Q: What does HSE06 give for an extra H atom at the dangling bond of a Si atom bound to three C atoms in the vicinity of the Al2O3/4H-SiC(0001) interface (0.9 Å deep in 4H-SiC, interface 1, Si-face (0001) 4H-SiC/Al2O3) (remark: one site in one model)?
A: The net spin moment (charge state 0) is 0.00 μB.

Q: What does LDA on r2SCAN+rVV10 geometries give for an unsupported (110) thin film of polar orthorhombic HfO2 (space group Pmn21) with a thickness of 5 metal-atom layers (each surface loses 2 O per 47 Å² cell and gains 2 F per O lost, hkl referred to a 3.4 × 5.1 × 3.8 Å cell) (remark: not checked against measurements)?
A: The surface energy (mean of both faces, relative to the crystal and free HF and H2O at 0 K) is -0.09 J/m², the energy relative to the bulk monoclinic (P21/c) phase and free HF and H2O at 0 K is 75.4 meV per cation, the energy of the crystal that it was cut from relative to the bulk monoclinic (P21/c) phase is 101.0 meV per cation, the energy change from the bare film (per O replaced by 2 F, taking up HF and giving off H2O, negative if favorable) is -2.426 eV and the magnitude of the difference between its faces' vacuum levels is 0.00 eV.

Task: estimate the transition-state theory on rev-vdW-DF2//r2SCAN+rVV10 result for MoO2Cl2 adsorbed on a full inhibitor layer of tris(dimethylamino)(methyl)silane (bound by SiMe(NMe2)3 + H* → SiC5H15N2* + C2H7N; 1.4 per nm²), less one molecule per cell, on a-SiO2 slab with 4.1 surface OH per nm² (at a gas pressure of 10 Pa, in a 1.45 nm² simulation cell) (remark: not checked against measurements; one patch of a glass that a learned potential made; the slab has a lower form; with estimated vibrations).
Answer: log10 of the equilibrium fractional coverage by the intact molecule, ignoring reactions (400 °C) -9.2

Task: estimate the ωB97M-V//ωB97X-D3(BJ) result for the gas-phase dissociative ionization e⁻ + CH2FCH=CH2 → C2H3⁺ + CH2F + 2 e⁻ (parent molecule: 3-fluoropropene).
Answer: thermochemical threshold energy at 0 K 12.80 eV

Task: estimate the r2SCAN+rVV10 result for initially clean amorphous InGaZnO4 with 6.0 O atoms per nm² replaced by S (in-plane supercell area: 1.16 nm2) (remark: a rebuilt layer, which a real surface needn't reach; one patch of a glass that a learned potential made).
Answer: mean Bader charge before the modification (surface Zn bonded to 1 S of the added atoms) 1.30 e, mean Bader charge after the modification (surface Zn bonded to 1 S of the added atoms) 1.18 e, mean length of the intact back bonds to O before the modification (surface Zn bonded to 1 S of the added atoms) 1.995 Å and mean length of the intact back bonds to O after the modification (surface Zn bonded to 1 S of the added atoms) 1.935 Å

Q: What does r2SCAN+rVV10 give for the band of the Ge-O stretch of OH bonded to Ge (2 modes per cell) at the reacting site before the step O-H* + Hf(NMe2)4 → O-Hf(NMe2)3* + HNMe2 on dimerized Ge(100)-(2×1) slab with one Ge–OH and one Ge–H bond per dimer (all Ge–OH on the same side of the row) (slab model with a cell area of 1.3 nm²) (remark: not checked against measurements; this method's intensities are noisy on Si and Ge, and weak ones by twofold or more)?
A: The infrared intensity (per cell, field normal to the surface) is 50 km/mol.

Task: estimate the r2SCAN with a full core hole result for an O atom (neighbours Zn at 1.95 Å (which has 4 O), Zn at 2.03 Å (4 O), Zn at 2.10 Å (4 O), In at 2.12 Å (4 O); 2.12 Å from the defect) at an O vacancy (charge +2; the missing O was bonded to 2 In and 2 Zn; nearest metals Zn at 2.0 Å, Zn at 2.4 Å, In at 2.4 Å, In at 2.7 Å and Zn at 3.0 Å) in non-crystalline In–Ga–Zn oxide with [In]:[Ga]:[Zn] = 5:1:6 (remark: such values missed their lab check; a learned potential made the glass).
Answer: shift of the onset of the O K-edge absorption (relative to the same atom without the defect) -0.04 eV and shift of the centroid of the O K-edge absorption (relative to the same atom without the defect) -0.09 eV

Q: What does r²SCAN give for polar orthorhombic (Pca21) HfO2 with La on 6.25% of the cation sites and Ta on 6.25% of the cation sites (stress-free, one quasi-random Hf28La2Ta2O64 cell, single domain, axis 1 the long one and 3 along the polarization as counted from fluorite) (remark: not checked against measurements)?
A: The elastic constant C44 is 91 GPa, the elastic constant C55 is 83 GPa and the elastic constant C66 is 123 GPa.

Q: What does r2SCAN + Kubo-Greenwood on PBEsol geometries give for a random distribution of Al on the Co sublattice of Al1 Co1 (No. 221) (2.8 defects per 100 lattice sites, i.e. 6% of the Co sublattice, static lattice, directionally averaged) (remark: not checked against measurements; the extrapolation to zero broadening is over 20% unsure)?
A: The residual resistivity is 41.9 μΩ cm and the residual resistivity per defect concentration is 15 μΩ cm per % of sites.

Task: estimate the r²SCAN result for B19′ ZrCu (r2SCAN-relaxed structure, a < b < c) (remark: the lattice has imaginary phonons at 295 K in one or more functionals).
Answer: product ρλ of resistivity and mean free path (constant mean free path, from the conductivity's mean over directions) 15.3 ×10⁻¹⁶ Ω m²

Q: What does r2SCAN on r2SCAN+rVV10 geometries give for the adsorbed product of the step Si-H* + InMe3 → Si-InMe2* + CH4 on H-terminated Si(100)-(2×1) (one H per dimer atom) (surface coverage 0.85 nm⁻²) (remark: the product may have lower forms)?
A: The shift of the vacuum level by the adsorbate (relative to the adsorbate-free surface) is -0.26 eV.

Task: estimate the B2GP-PLYP-D3(BJ)//ωB97X-D3(BJ) result for the appearance of Cl⁺ from gaseous WF2Cl under electron impact (co-products: WF2 + 2 e⁻) (remark: not checked against measurements; a ground state's spin is unsure).
Answer: thermochemical threshold energy at 0 K 16.82 eV

Q: What does HSE06 on r2SCAN+rVV10 geometries give for polar o-ZrO2 with 3.12% of the cations replaced by Ca and 1.56% of the O sites left vacant as compensation ((111) layer under equibiaxial strain of -1%, one Zr31CaO63 special quasi-random cell, domain-wall-free switching through Pbcm with oxygen displaced across the cation layers) (remark: not checked against measurements)?
A: The switching barrier is 158.7 meV per formula unit.

Q: What does PBEsol on HSE06 geometries give for the vacancy-F pair (Va_Si–F_i) in 4H-SiC (No. 186) (4H polytype, charge -2, spin 1/2, on the quasi-cubic site of Si, about Cs symmetry, nucleus: F with 1 C at 1.42 Å, part of the defect, 2.37 Å from the atom with the most spin)?
A: The net spin on the atom (in its Voronoi cell) is 0.044 electrons.

Task: estimate the r2SCAN+rVV10 result for the O2 adsorption complex on clean Ti(0001) (coverage 0.84 per nm², reacted: split into 2 × O (on Ti), 1 O-O bond opened) (remark: this method missed its lab check; the slab's magnetism is unchecked; the slab's magnetism is probably much exaggerated).
Answer: reactive adsorption energy from the gas (negative if exothermic) -12.13 eV

Task: estimate the rev-vdW-DF2 result for Ru(CH2CHCCH2) adsorbed on Ru(10-15).
Answer: shortest bond from adsorbate Ru to surface Ru 2.49 Å, shortest bond from adsorbate C to surface Ru 2.06 Å, longest C-C bond length within the adsorbate 1.46 Å and longest Ru-C bond length within the adsorbate 2.52 Å

Q: What does HSE06 give for CaZnPb (P63/mmc) (r2SCAN structure)?
A: The ballistic conductance per area (across the (0001) plane) is 0.0281 ×10¹⁵ S/m², the ballistic conductance per area (across the (10-10) plane) is 0.0661 ×10¹⁵ S/m², the ballistic conductance per area (across the (11-20) plane) is 0.0680 ×10¹⁵ S/m² and the ballistic conductance per area (across the (10-11) plane) is 0.0613 ×10¹⁵ S/m².

Task: estimate the ωB97M-V//ωB97X-D3(BJ) result for the gas-phase dissociation Ag(Me-amd) → Ag + Me-amd (Me-amd: N,N'-dimethylacetamidinato) (remark: not checked against measurements).
Answer: bond dissociation energy at 0 K 2.02 eV

Task: estimate the RPBE//rev-vdW-DF2 result for the elementary step *CO → *C + *O on Rh(111) in the presence of 9.9 preadsorbed CO per nm² (periodic surface cell of 1.01 square nanometres) (remark: not checked against measurements).
Answer: reaction energy (each species adsorbed separately) 1.87 eV

Task: estimate the r²SCAN result for atomic hydrogen on the aluminum-terminated (100) facet of the CuAl2 θ phase (one adatom per cell) ((Al) subsurface layer 1.09 Å below the top layer as cut, in-plane cell area 115 Å²) (remark: the bare face reconstructs in this cell).
Answer: mean Al-H bond length between added atoms and the substrate 1.60 Å

Q: What does r2SCAN with semicore states give for a Ga atom (bonded to 4 O at 1.84 to 1.87 Å) in non-crystalline In–Ga–Zn oxide with [In]:[Ga]:[Zn] = 1:4:1 (sample 1, generated by quenching, no defect introduced) (remark: such values missed their lab check; a learned potential made the glass)?
A: The quadrupole coupling C_Q of ⁷¹Ga is 27.2 MHz.

Q: What does optB88-vdW//rev-vdW-DF2 give for the surface dissociation step CHNH2* + * → CNH2* + H* on N/Ti-terminated TiN(100) (remark: the same calculation in rev-vdW-DF2 missed its lab check)?
A: The activation barrier from the adsorbed reactant is 1.32 eV.

Q: What does PBEsol ΔSCF on HSE06 geometries give for a Zn atom (bonded to 3 O at 1.91 to 1.99 Å; 2.9 Å into the amorphous InGaZnO4 from the interface) in a stack of a-HfO2-coated a-InGaZnO4 (remark: atoms' shifts narrowly missed their lab check; one small model of the interface)?
A: The core-level Zn 2p binding-energy shift (relative to the mean line inside the amorphous InGaZnO4) is -0.07 eV, the initial-state part of the Zn 2p shift (relative to the mean line inside the amorphous InGaZnO4) is 0.08 eV and the final-state (screening) part of the Zn 2p shift (relative to the mean line inside the amorphous InGaZnO4) is -0.15 eV.

Q: What does LAK ΔSCF on r2SCAN geometries give for a Zn atom (neighbours O at 1.88, 1.93, 1.95 and 2.12 Å; nearest metal Zn at 2.90 Å) in non-crystalline In–Ga–Zn oxide with [In]:[Ga]:[Zn] = 2:2:1 (sample 2, generated by quenching, no defect introduced) (remark: not checked against measurements; a learned potential made the glass)?
A: The core-level Zn 2p binding-energy shift (relative to its element's mean in the defect-free film) is -0.28 eV.

Q: What does r²SCAN give for polar orthorhombic (Pca21) ZrO2 with Ti on 6.25% of the cation sites (stress-free, one quasi-random Zr30Ti2O64 cell, single domain, axis 1 the long one and 3 along the polarization as counted from fluorite) (remark: not checked against measurements)?
A: The elastic constant C44 is 80 GPa, the elastic constant C55 is 68 GPa and the elastic constant C66 is 112 GPa.

Q: What does rev-vdW-DF2 give for the elementary step *TiI4 → *TiI3 + *I on the Si/Ti-terminated (131) facet of TiSi2 (C54 structure, a < b < c) (remark: this method puts whole depositions too far uphill)?
A: The reaction energy (each species adsorbed separately) is -0.58 eV.

Q: What does r2SCAN ΔSCF give for an In atom (with a share of the trapped electrons; neighbours O at 2.08, 2.15 and 2.20 Å; nearest metal Ga at 2.75 Å; 1.77 Å from the defect) at an O vacancy (charge 0; the missing O was bonded to 1 In and 3 Ga; nearest metals In at 1.8 Å, Ga at 2.0 Å, Ga at 2.3 Å, Ga at 2.3 Å and Zn at 3.5 Å) in non-crystalline In–Ga–Zn oxide with [In]:[Ga]:[Zn] = 2:3:1 (remark: not checked against measurements; a learned potential made the glass)?
A: The core-level In 3d binding-energy shift (relative to its element's mean in the defect-free film) is -0.92 eV.

Task: estimate the transition-state theory on PBE0-D3(BJ) result for the gas-phase reaction BeEt2 → BeHEt + C2H4 (remark: not checked against measurements; the saddle lies below the separated products).
Answer: log10 of the high-pressure rate constant in s⁻¹ (200 °C) -1.5, log10 of the high-pressure rate constant in s⁻¹ (300 °C) 0.9 and log10 of the high-pressure rate constant in s⁻¹ (400 °C) 2.7

Q: What does PBE0-D3(BJ) give for the gas-phase reaction GaHCl2 → GaCl2 + H (remark: not checked against measurements)?
A: The bond dissociation enthalpy at 298 K is 310.5 kJ/mol and the reaction entropy at 298 K and 1 bar is 117 J/(mol K).

Q: What does PBE0-D3(BJ)/SMD//B3LYP-D4 give for the aqueous reaction with reactants CH3C(O)OOH and SiH(SiH3)(OSiH3)2 and products CH3COOH and SiH(OSiH3)3 (undissociated solutes at 1 mol L⁻¹ in pure water, no explicit solvent molecules) (remark: checked against only a few measurements)?
A: The Gibbs energy of reaction at 25 °C is -526.6 kJ/mol.

Q: What does PBEsol on r2SCAN+rVV10 geometries give for a polar Pca2_1 Hf0.5Zr0.5O2(001) slab between the Ti faces of two TiN(111) electrodes shorted together (8 cation planes thick, ordered alloy, rock-salt TiN strained to fit the film, abrupt single-domain model, polarization counted from cubic fluorite, with 1 O removed for each outermost cation at its top interface) (remark: not checked against measurements; a band edge is near the Fermi level in r2SCAN+rVV10, so carriers may spill into the film; such voltages were far off in lab checks, mostly with the wrong sign)?
A: The built-in voltage (top electron barrier minus bottom, at zero displacement field) is -0.02 V.

Q: What does r2SCAN + Boltzmann transport with a constant relaxation time give for Ta3B2 (P4/mbm) (r2SCAN structure) (remark: this method missed its lab check on Hall coefficients for a constant mean free path)?
A: The ordinary weak-field Hall coefficient at 295 K (negative if electron-like) (field along a) is 1.73 ×10⁻¹⁰ m³/C, the ordinary weak-field Hall coefficient at 295 K (negative if electron-like) (field along c) is 4.01 ×10⁻¹⁰ m³/C and the ordinary weak-field Hall coefficient at 295 K (negative if electron-like) (averaged over directions) is 2.49 ×10⁻¹⁰ m³/C.